DFT results

4H-SiC in P63mc, N on C's site next to a vacancy of Si, in its lowest form at each charge | DD-r2SCAN (remark: not checked against measurements) | relaxation volume (charge -1, Fermi level at the valence band top) 0.1 Å³ | relaxation volume (charge -1, Fermi level at the conduction band bottom) -0.3 Å³ | slope of the formation energy with tensile biaxial strain in the (001) plane (charge -1, Fermi level at the valence band top) -4 meV/% | slope of the formation energy with tensile strain under uniaxial stress along [100] (charge -1, Fermi level at the valence band top, minimum over orientations) -25 meV/% | slope of the formation energy with tensile strain under uniaxial stress along [100] (charge -1, Fermi level at the valence band top, maximum over orientations) 45 meV/%
cobalt monosilicide (CoSi) in P2$_1$3, cubic, interstitial cobalt (Co$_{i}$), in an interstitial hole (non-split), lowest formation energy among the sites found | PBEsol + dilute-defect thermodynamics (remark: not checked against measurements) | effective (Arrhenius) formation energy at 300 °C (stoichiometric crystal) 4.53 eV | effective (Arrhenius) formation energy at 300 °C (0.2 at.% excess Co) 3.86 eV | effective (Arrhenius) formation energy at 300 °C (0.2 at.% excess Si) 5.88 eV
Y-substituted wurtzite Al$_{0.67}$Sc$_{0.33}$N (8.33% cation-site substitution), (0001) film, -3% biaxial strain, one Al$_{28}$Sc$_{16}$Y$_4$N$_{48}$ SQS, single-domain | GGA-PBEsol (remark: not checked against measurements) | elastic constant C11 276 GPa | elastic constant C12 156 GPa | elastic constant C13 128 GPa | elastic constant C33 236 GPa | elastic constant C44 67 GPa
amorphous indium-gallium oxide (1:1 In:Ga), O atom (bonded to 2 In and 1 Ga; 3.00 Å from the defect) at interstitial H (charge -1; as H on metal; nearest metals Ga at 1.7 Å, In at 2.0 Å, Ga at 2.7 Å, In at 3.3 Å and In at 3.3 Å) | HSE06 on r2SCAN geometries (remark: such values missed their lab check; a learned potential made the glass; usually not the lowest form at this charge) | quadrupole coupling C_Q of ¹⁷O 3.47 MHz
a polycrystalline fcc Ir interconnect line with a 1 nm nonconducting liner, trench twice as deep as wide, 295 K, diffuse walls, grain length a third of the conductor's width | LAK + a Boltzmann-Landauer line model (remark: not checked against measurements; some of the line model's inputs missed their lab checks; the functionals differ widely on the bulk resistivity) | resistance per length (12 nm wide trench) 1220 Ω/μm
amorphous SiO$_2$ with 4.1 OH/nm², MoCl5 adsorbed on a full inhibitor layer of phenylphosphonic acid (bound by PhPO3H2 + OH* → PC6H6O3* + H2O; 3.4 per nm²), A = 1.45 nm² per cell | transition-state theory on r2SCAN+rVV10 (remark: not checked against measurements; one patch of a glass that a learned potential made; the slab has a lower form; with estimated vibrations) | Arrhenius activation energy of molecular desorption (400 °C) 0.48 eV | log10 of the prefactor of molecular desorption in s⁻¹ (400 °C) 16.5 | log10 of the rate constant of molecular desorption in s⁻¹ (250 °C) 11.9 | log10 of the rate constant of molecular desorption in s⁻¹ (400 °C) 12.9
H-covered Si(110) with one adatom bound to each topmost Si, etch step (*Si)(*SiH)2SiH + HCl(g) → (*Si)(*SiH)SiHCl + *SiH2 (HCl breaking the Si-Si chain bond), simulation cell of 1.25 nm² | HSE06-D3(BJ)//r2SCAN+rVV10 with a ωB97M-V cluster correction (remark: not checked against measurements) | adsorption energy before reaction (negative if bound) -0.14 eV | reaction energy (from the separated reactants to the product) 0.00 eV
Nb in Im-3m, interstitial F, in the lowest form on its migration path | r²SCAN (remark: the same calculation in PBEsol missed its lab check) | relaxation volume 10.9 Å³